| crystal | symmetry | case | functional | ¹⁴N nuclear quadrupole coupling constant [MHz] | spin-up minus spin-down electron count in the atom's Voronoi cell [electrons] |
|---|---|---|---|---|---|
| wurtzite AlN | P63mc | W on Al's site, charge +1, spin 1, about C3v symmetry, nucleus: N with 3 Al at 1.90 to 1.92 Å and 1 W at 1.97 Å, 1.97 Å from the atom with the most spin, mean of 3 alike | r2SCAN on HSE06 geometries | -0.48 | 0.091 |